Computed values

Q: What does DFT (PBEsol) give for antipolar orthorhombic (Pbca) ZrO2 co-doped with 3.12 cat.% Sc and 3.12 cat.% Nb (stress-free, one quasi-random Zr30ScNbO64 cell) (remark: not checked against measurements)?
A: The smallest of the three pseudocubic lattice parameters is 5.014 angstrom, the intermediate-length cell edge in the pseudocubic setting is 5.066 angstrom and the longest cell edge in the pseudocubic setting is 5.241 angstrom.

Task: estimate the rev-vdW-DF2//r2SCAN+rVV10 result for the reaction [C6H4N3]* + MoO2Cl2 → Cl* + [C6H4N3]MoO2Cl* at a full inhibitor layer of benzotriazole (bound by benzotriazole → C6H4N3* + ½ H2; 5.0 per nm²), less one molecule per cell, on bare TiN(100) slab (1.78 nm² cell) (remark: not checked against measurements).
Answer: reaction energy from the separated reactants to the adsorbed products 0.19 eV

Task: estimate the PBE0-D3(BJ)/SMD//B3LYP-D4 with no outer waters result for the aqueous-phase transformation of the distorted octahedral complex [CdF2(H2O)4] into the trigonal bipyramidal complex [CdF2(H2O)3] (both singlets) (balanced by liquid water) (remark: not checked against measurements).
Answer: standard Gibbs energy change (ΔG°, 25 °C) -5.3 kJ mol⁻¹

Q: What does ωB97M-V//ωB97X-D3(BJ) give for the gas-phase dissociative ionization e⁻ + AlH3(SMe2) → AlH2(SMe2) + H⁺ + 2 e⁻ (remark: not checked against measurements)?
A: The thermochemical onset at 0 K is 17.19 eV.

Q: What does rev-vdW-DF2//r2SCAN+rVV10 give for the reaction Ru(PhEt)(Et-chd) → C16H21Ru* + H* (by C-H scission; Ru(PhEt)(Et-chd) = (1-ethyl-1,4-cyclohexadiene)(ethylbenzene)ruthenium) on clean W(110) surface (1.13 nm² cell) (remark: r2SCAN+rVV10 missed its lab check on barriers; crowded by its periodic images)?
A: The TS energy relative to separated reactants is -4.51 eV.

Task: estimate the LAK on r2SCAN geometries result for an O atom (bonded to 1 Ga and 3 Zn; 3.18 Å from the defect) at an O vacancy (charge +2; the missing O was bonded to 1 Ga and 2 Zn; nearest metals Zn at 1.9 Å, Ga at 2.4 Å, Zn at 2.5 Å, Ga at 2.8 Å and Zn at 3.6 Å) in amorphous InGaZnO_x (In/Ga/Zn molar ratio 1/3/6) (remark: such values missed their lab check; a learned potential made the glass).
Answer: ¹⁷O QCC (C_Q) -2.55 MHz

Task: estimate the harmonic transition-state theory on r2SCAN+rVV10//rev-vdW-DF2 result for the surface step SiH3OC(CH3)(CHC(CH3)(O))* → SiH2OC(CH3)(CHC(CH3)(O))* + H* on the Mo(321) surface (remark: the same calculation in rev-vdW-DF2 missed its lab check on barriers; it probably has a faster way to split).
Answer: log10 of the backward rate constant in site⁻¹ s⁻¹ at 300 °C and unit coverages -2.0 and log10 of the fraction of gas-phase collisions with the surface that lead to reaction at 300 °C 0.0

Task: estimate the HSE06 on r2SCAN geometries result for an O atom (bonded to 2 In and 2 Zn at 1.91 to 2.28 Å) in InGaZnO4 in the amorphous phase (defect-free, quenched sample 6) (remark: such values missed their lab check; a learned potential made the glass).
Answer: ¹⁷O QCC (C_Q) -2.89 MHz

Q: What does DFT (r2SCAN) give for an O atom (bonded to 1 In and 2 Ga; 2.85 Å from the defect) at an O vacancy holding two H (charge 0; as two H on metals; the missing O was bonded to 2 In and 1 Ga; nearest metals In at 1.8 Å, Ga at 1.8 Å, In at 2.3 Å, Ga at 3.1 Å and Ga at 3.2 Å) in amorphous InGaZnO_x (In/Ga/Zn molar ratio 1/3/2) (remark: such values missed their lab check; a learned potential made the glass)?
A: The ¹⁷O QCC (C_Q) is 4.82 MHz and the quadrupole asymmetry parameter η is 0.31.

Task: estimate the r2SCAN on HSE06 geometries result for a defect pair of a C dopant on an O site and interstitial H (C_O–H_i) in HfZrO4 (HZO) (space group Pc) (polar orthorhombic phase, Hf and Zr in alternate (001) planes, charge 0, spin 1/2, on the O site with 2 Hf and 1 Zr at a mean 2.11 Å, about C1 symmetry, nucleus: Zr with 6 O at 2.05 to 2.29 Å and 1 C at 2.30 Å, 2.3 Å from the atom with the most spin) (remark: this charge is never the stable one).
Answer: ⁹¹Zr nuclear quadrupole coupling constant (NQCC) -21.2 MHz and spin-up minus spin-down electron count in the atom's Voronoi cell 0.045 electrons

Q: What does PBEsol + Boltzmann transport give for Al5Mo (space group R-3c) (remark: the same calculation in r2SCAN missed its lab check)?
A: The ρa(295 K), phonon-limited is 20.2 μΩ·cm, the c-axis phonon-limited resistivity at 295 K is 20.0 μΩ·cm and the orientationally averaged phonon-limited resistivity at 295 K is 20.1 μΩ·cm.

Q: What does r2SCAN-D4//ωB97X-D3(BJ) give for the gas-phase dissociation SiMe3(NHSiMe3) → SiMe2(NHSiMe3) + CH3 (remark: not checked against measurements)?
A: The bond dissociation energy at 0 K is 3.60 eV.

Q: What does CCSD(T)//ωB97X-D3(BJ) give for the reaction SiFCl2Br(g) + e⁻ → SiFClBr(g) + Cl⁻(g) (remark: not checked against measurements)?
A: The thermochemical onset at 0 K is 1.23 eV.

Q: What does HISS give for a defect pair of a S dopant on an O site and the O vacancy (SO–VO) in quartz (silica) (space group P3221) (net spin 1 μB at charge +1 and 0 μB at charge 0, in a metastable form at charge 0) (remark: one charge is never the lowest (negative U); such barriers missed their lab check, and real ones can be far lower)?
A: The classical electron-capture energy barrier from the crossing of the configuration-coordinate curves, initial charge +1 is 0.52 eV and the Eb (Marcus), electron capture, q = +1 is 0.50 eV.

Q: What does r2SCAN ΔSCF on r2SCAN+rVV10 geometries give for a Cl atom (bonded to Si of the surface) of reacted BCl3 (split into BCl2 (on Si) and Cl (on Si)) on clean Si(100)-p(2×2) with buckled dimers (coverage 0.85 per nm²) (remark: its lab check passed, but had no case like this; other products may be lower)?
A: The Cl 2p3/2 binding energy (referenced to the vacuum level of the adsorbate-free surface, calibrated to one measured line) is 204.02 eV.

Task: estimate the optB86b-vdW on r2SCAN geometries result for a Pt dopant on a Co site (PtCo) in CoSi2 (cobalt disilicide) (space group Fm-3m) (rich limits set by the pure elements or spontaneous vacancies, ignoring other compounds) (remark: not checked against measurements).
Answer: dissolution energy of Pt from bulk Pt (Co-rich) 0.17 eV and dissolution energy of Pt from bulk Pt (Si-rich) -1.17 eV

Task: estimate the RPBE//rev-vdW-DF2 result for adsorbed CH2CHOH on Ni(111) (remark: the same calculation in rev-vdW-DF2 missed its lab check).
Answer: adsorption energy E_ads (negative = bound) -0.09 eV and formation energy relative to CH4(g), H2O(g) and H2(g) 3.07 eV

Q: What does ωB97M-V//ωB97X-D3(BJ) give for the gas-phase dissociation Ni(EtCp)F → NiF + EtCp (remark: not checked against measurements)?
A: The bond dissociation energy at 0 K is 3.51 eV.

Task: estimate the ωB97M-V//r2SCAN+rVV10 result for the reaction PH3(g) → PH2* + H* (dissociative adsorption; PH2 goes to the Ga atom and H to the P atom) at two bonded surface atoms (bare Ga and bare P) on clean In0.5Ga0.5P(110) surface (1.36 nm² cell) (remark: r2SCAN+rVV10 missed its lab check on barriers; one random arrangement of the alloy).
Answer: Ea (relative to the adsorbed state) 1.52 eV, transition state energy with respect to the isolated reactants 0.77 eV and backward reaction barrier 1.55 eV

Q: What does hybrid DFT (HSE06) give for nitrogen incorporated in place of oxygen in an amorphous In-Ga-O network (In-to-Ga ratio of 1 to 5) (at an O site originally bonded to Ga at 1.83 Å, Ga at 1.85 Å, In at 2.13 Å, Fermi level at the conduction band minimum, against ½N2 and ½O2) (remark: a learned potential made the glass; not checked against measurements, and a related check on crystals missed; a single hole may be bound too weakly; one site in one model)?
A: The formation energy at charge 0 is 4.61 eV.

Q: What does PBE0-D3(BJ)//ωB97X-D3(BJ) give for the gas-phase dissociative ionization e⁻ + ZnMe(CH2tBu) → ZnMe + CH2tBu⁺ (rearranged) + 2 e⁻ (remark: not checked against measurements)?
A: The thermochemical onset at 0 K is 9.30 eV.

Q: What does r2SCAN+rVV10 give for a shorted capacitor of wurtzite AlN (0001) between Ru(0001) electrodes (10 cation planes thick, hcp Ru strained to fit the film, abrupt single-domain model) (remark: not checked against measurements)?
A: The out-of-plane polarisation at the film centre normalised to the bulk value is 100 %.

Task: estimate the r2SCAN+rVV10 result for an antiparallel bilayer of WSi2N4 on MoSi2N4 in AbBcBbA BaAcAaB stacking (sites lettered from the bottom, anions in capitals, strained to a common lattice) (remark: not checked against measurements).
Answer: absolute Γ-point VBM position (referenced to the vacuum above) -5.217 eV, wavefunction weight on layer 1 from the bottom at the valence band edge Ev 4 %, wavefunction weight on layer 2 from the bottom at the valence band edge Ev 96 %, conduction band edge at K with respect to the vacuum level above the slab -3.568 eV, fraction of the CBM probability density in layer 1 from the bottom 100 % and fraction of the CBM probability density in layer 2 from the bottom 0.00 %

Task: estimate the ωB97M-V//ωB97X-D3(BJ) result for the gas-phase dissociation Zn(acac)2⁻ → Zn(acac)⁻ + acac (acac: acetylacetonato) (remark: not checked against measurements).
Answer: dissociation energy D_0 2.92 eV